DFT results

interstitial O at the (11-22) twin boundary in WC-type TaN (one solute atom per 0.84 nm²) was studied in DFT-PBEsol (remark: not checked against measurements), where its Rice-Wang change in the work of separation per solute atom (negative if embrittling) (solute at its most stable site on either fracture surface) equals -1.49 eV.